r²SCAN+rVV10 gives NbV3Se2S6 (No. 25) a log-log slope of magnetic moment versus volume of 0.63 and a bulk modulus B of 34.6 GPa. r²SCAN predicts that Re2P (Pnma) has a σ_abs/V for a small spherical nanoparticle in water at λ = 400–700 nm of 7.1 μm²/μm³ and a σ_abs/V for a small spherical nanoparticle in water at λ = 700–1350 nm of 3.7 μm²/μm³. r²SCAN predicts that Ag2SnGeS4 (No. 40) has a D_calc of 4.84 g/cm3. r²SCAN predicts that Be2Ge2As3P (No. 5) has an incompressibility of 80 GPa. r²SCAN+U+rVV10 predicts that V3SI3Br4 (No. 8) has an average atomic basin volume of vanadium from Bader analysis of 10.8 Å³, an average atomic basin volume of sulfur from Bader analysis of 28.5 Å³, an average atomic basin volume of iodine from Bader analysis of 39.5 Å³ and an average atomic basin volume of bromine from Bader analysis of 33.3 Å³. r²SCAN gives LaRh2IrGa4 (No. 166) a D(E_F) of 0.30 per eV per atom. r²SCAN gives Li4GeTcO6 (No. 5) an electron effective mass for density of states calculations of 6.4 mₑ, a N_c at 300 K of 4.1e+20 cm⁻³, a spacing of the two lowest conduction bands in the spin channel of the CBM of 0.15 eV, a hole effective mass m_h* of 6.2 mₑ, a m_h* (DOS) of 9.2 mₑ and an effective density of states in the valence band at 300 K of 7e+20 cm⁻³. r²SCAN+rVV10 predicts that C12H13ClO (No. 9) has an electron effective mass of 6.00 mₑ. r²SCAN gives Zr4NSe5 (No. 12) an intensity reflection coefficient at 450 nm of 37 %, an intensity reflection coefficient at 550 nm of 47 %, an intensity reflection coefficient at 633 nm of 45 % and an intensity reflection coefficient at 650 nm of 44 %. r²SCAN predicts that Y2Ir3AuSi4 (No. 115) has a Fermi-level DOS including spin-orbit effects of 0.50 per eV per atom. r²SCAN+rVV10 predicts that BiSe2 (C2/m) has an E_hull of 76 meV per atom, a cohesive energy of 2.94 eV per atom, a D_calc of 7.10 g/cm3 and a DFT+SOC formation energy of -0.201 eV per atom. HSE predicts that Zn2InSbO6 (C2/c) has a computed E_gap of 2.88 eV. r²SCAN gives Hf4BCS2 (No. 10) an unscreened Drude plasma energy of 4.37 eV, a smallest principal value of unscreened ħω_p of 2.41 eV, an energy of the lowest plasmon mode of 21.06 eV, an opaque-surface solar absorptance α_sol of 49 %, a VLT (10 nm film) of 51 % and a width of the hyperbolic region of 0.84 eV. r²SCAN+rVV10 gives Pb2TeI2 (No. 164) a m_h* (ab plane) of 0.43 mₑ and a m*_h,∥c of 0.97 mₑ. r²SCAN+rVV10 gives CrTeS (P3m1) an orbital-resolved DOS at E_F for Cr 3d (eV⁻¹ per Cr atom) of 0.34, an orbital-resolved DOS at E_F for Te 5s (eV⁻¹ per Te atom) of 0.009, an orbital-resolved DOS at E_F for Te 5p (eV⁻¹ per Te atom) of 0.48 and an orbital-resolved DOS at E_F for S 3p (eV⁻¹ per S atom) of 0.22. r²SCAN gives Hf3TiRu2 (P4/mmm) a total magnetic moment per atom of 0.00 μ_B/atom.